Calculated properties

Crystal & Symmetry & System & lab value & Functional & Result \\
\hline
YAl$_3$O$_6$ & Pc & - & - & r2SCAN meta-GGA & volume 9.4 Å3/atom \\
Ca$_3$RhBi$_3$ & P2$_1$/m & - & - & r2SCAN meta-GGA & volume 29.8 Å3/atom \\
LiBa$_4$GaSb$_4$ & I222 & - & - & r2SCAN+rVV10 & ΔE$_f$ -1.13 eV atom⁻¹ \\
Ga$_5$BiP$_4$ & P2$_1$ & - & - & r2SCAN+rVV10 & magnetic moment per atom 0.00 μ_B/atom \\
SnGeP$_4$(100) surface & Pbam & - & - & r2SCAN meta-GGA & surface formation energy 0.05 J m⁻² \\
SrZrSi & I4/mmm & - & - & r2SCAN meta-GGA & ΔE$_f$ -0.46 eV atom⁻¹ \\
La$_3$GaO$_6$ & Cmc2$_1$ & non-spin-polarized & - & r2SCAN meta-GGA & ΔE$_f$ -3.34 eV atom⁻¹ \\
ZnScNb$_2$N$_4$ & R3m & - & - & the learned potential PET-MAD, at its own relaxed structure and not DFT's & equilibrium volume predicted by a machine-learned interatomic potential 10.96 Å3/atom; formation energy ΔE$_f$ with structures relaxed and evaluated by a machine-learned interatomic potential -1.284 eV atom⁻¹; formation energy with respect to competing phases, with relaxations and energies from the same ML interatomic potential 56 meV/atom \\
Ta6Co6Si & R-3m & - & - & DFT (PBEsol) & shear modulus 131 GPa; Young's modulus E 335 GPa \\
chalcopyrite AuInTe$_2$ & - & - & - & r2SCAN+rVV10 & volume 32.8 Å3/atom \\
SrCaHf$_2$O$_6$ & Pmn2$_1$ & - & - & r2SCAN meta-GGA & density ρ 7.31 g/cm³; energy relative to the most stable decomposition products 9 meV/atom; cohesive energy (E$_{coh}$) 7.01 eV atom⁻¹ \\
silicon nitride & Imma & - & - & r2SCAN meta-GGA & magnetic moment per atom 0.00 μ_B/atom \\
ScZr2NbFe8 & P3m1 & (01-13) surface & - & r2SCAN+rVV10 & surface formation energy 2.67 J m⁻² \\
KBa$_2$BiFe$_4$O$_{10}$ & P6$_3$mc & - & - & r2SCAN meta-GGA & volume 15.9 Å3/atom \\
rock-salt SnSe & Fm-3m & - & SnSe (Pnma): cohesive energy = 619 kJ/mol (heats of formation); SnSe (orthorhombic, Pnma): density = 6.18 g/cm³ & r2SCAN+rVV10 & density ρ 6.13 g/cm³; cohesive energy (E$_{coh}$) 3.52 eV atom⁻¹; DOS at E$_F$ 0.013 per eV per atom \\
CaGe$_2$As$_2$ & P$\bar{1}$ & - & - & r2SCAN meta-GGA & ΔE$_f$ -0.34 eV atom⁻¹ \\